Simulation summary

LuAgH2F2 (R3m) by PBE+D3(BJ) → lattice constant a 3.536 Å, lattice constant c 23.36 Å, density 6.358 g/cm³, mean distance to the nearest neighbour 2.049 Å